DFT results

Task: estimate the PBEsol result for the impurity-diffusion jump of one germanium atom into a neighboring gold vacancy in Au (gold) (Fm3̄m) (jump vector (0, 0.5, 0.5) in fractional coordinates, jump length 2.92 Å) (remark: not checked against measurements).
Answer: forward hop barrier 0.27 eV

Q: What does RPBE give for the jump of one solute Re atom into a neighboring Ta vacancy in Ta (Im-3m) (2.86 Å jump with fractional vector 0.5, 0.5, 0.5) (remark: not checked against measurements)?
A: The forward hop barrier is 1.27 eV.